Simulation summary

La2RhIrGe4 [Amm2] was studied in DFT (r2SCAN), where its real part of the dielectric constant at a wavelength of 633 nm equals -0.17 and its imaginary part of the dielectric constant at a wavelength of 633 nm equals 14.
ZrNiPd [C2/m] was studied in DFT (r2SCAN), where its real part of the dielectric constant at a wavelength of 633 nm equals 8.6 and its imaginary part of the dielectric constant at a wavelength of 633 nm equals 13.